Simulation summary

* rhombohedral BiAlF6 in R-3, no. 148, pressurized to 12 GPa: HSE06 dilatation ΔV/V -26.51 %
* tetragonal Ca2InGaN2 in P4mm, no. 99, pressurized to 9 GPa: r2SCAN dilatation ΔV/V -8.741 %
* trigonal Sn5Si2C in P3m1, no. 156, pressurized to 2 GPa: r2SCAN dilatation ΔV/V -3.145 %
* magnesite (MgCO3) in R-3c, at 10 GPa: r2SCAN dilatation ΔV/V -6.982 %
* hexagonal MoN in P63/mmc, no. 194, pressurized to 6 GPa: r2SCAN dilatation ΔV/V -1.557 %
* tetragonal ScAlN2 in P-4m2, no. 115, pressurized to 1.5 GPa: PBEsol dilatation ΔV/V -0.865 %
* ZrO2 in P42/nmc, at 15 GPa: r2SCAN dilatation ΔV/V -6.553 %
* trigonal TiNbNi2Zn2 in P-3m1, no. 164, pressurized to 10 GPa: r2SCAN dilatation ΔV/V -5.197 %
* chalcopyrite AgAlS2 in I-42d, at 1 GPa: r2SCAN dilatation ΔV/V -1.371 %
* O3-LiMoO2, pressurized to 6 GPa: r2SCAN dilatation ΔV/V -3.116 %
* tetragonal K2TlInCl8 in I-4, no. 82, pressurized to 3 GPa: r2SCAN dilatation ΔV/V -12.68 %
* BeAg2TiSe4 in I-4, at 3 GPa: r2SCAN dilatation ΔV/V -4.368 %
* CaNi3Al2 in P6/mmm, at 4 GPa: r2SCAN dilatation ΔV/V -3.227 %
* CaSc2ZrO6 in R3, at 7.5 GPa: r2SCAN dilatation ΔV/V -4.260 %
* trigonal Co5Pd in P-3m1, no. 164, pressurized to 10 GPa: r2SCAN dilatation ΔV/V -4.284 %
* hexagonal YPd2Al in P63/mmc, no. 194, pressurized to 12 GPa: r2SCAN dilatation ΔV/V -8.386 %
* rhombohedral Te2Se in R3m, no. 160, pressurized to 1.5 GPa: r²SCAN+D3(BJ) dilatation ΔV/V -4.662 %
* ferroelectric LiNbO3 in R3c, at 6 GPa: r2SCAN dilatation ΔV/V -4.413 %
* trigonal In4NAs3 in P3m1, no. 156, pressurized to 6 GPa: r2SCAN dilatation ΔV/V -7.468 %
* YAsTe in P4/nmm, at 1.5 GPa: PBEsol dilatation ΔV/V -1.956 %
* trigonal Fe7Al2 in P-3m1, no. 164, pressurized to 6 GPa: r2SCAN dilatation ΔV/V -3.447 %
* trigonal Pt3Se4Te2 in P3m1, no. 156, pressurized to 0.5 GPa: r²SCAN+D3(BJ) dilatation ΔV/V -1.185 %
* TaPO5 in P4/nmm, at 10 GPa: r2SCAN dilatation ΔV/V -5.496 %
* SrPbP in P4/nmm, at 4.5 GPa: r2SCAN dilatation ΔV/V -8.518 %